Calculated properties

According to optB88-vdW//rev-vdW-DF2, the bond scission of adsorbed CH3C(C)CH2 that gives CH3C(C)CH* and H* on ruthenium (0001) (remark: the same calculation in rev-vdW-DF2 missed its lab check) has an activation barrier from the adsorbed reactant of 0.38 eV.
According to RPBE//rev-vdW-DF2, the CH2OH* fragmentation step giving CH2* + OH* on an Mo(321) slab has an activation barrier from the adsorbed reactant of 0.24 eV.
According to RPBE//rev-vdW-DF2, the reaction Rh(acac)3* → Rh(CH3C(O)CHC(CH2)O)(acac)2* + H* on Rh(111) precovered with 10.2 Si per nm² (1.57 nm² cell, acac: acetylacetonate) (remark: the barrier may be too high, as the path starts above the reactants' lowest state; the surface itself rearranges; the reactant is unbound in this method, so this means little) has an activation barrier from the adsorbed reactant of 1.78 eV.